Calculated properties

formula & case & theory & electronic density of states near the Fermi level (within about 0.4 eV) [states/eV per atom] \\
\hline
A15 V3Sn & titanium substituting for tin (Ti_Sn), 1 in every 8 substituted & HSE06 hybrid DFT & 0.828 \\